{"compound": "diamond cubic elemental silicon", "space_group": "Fd3̄m", "system": "C–N complex (C_Si–N_Si)", "method": "HSE06", "binding energy of the complex (> 0 is attractive) for C_Si× + N_Si× → (C_Si–N_Si)× [eV]": 0.56, "binding energy of the complex (> 0 is attractive) for C_Si× + N_Si′ → (C_Si–N_Si)′ [eV]": 0.91}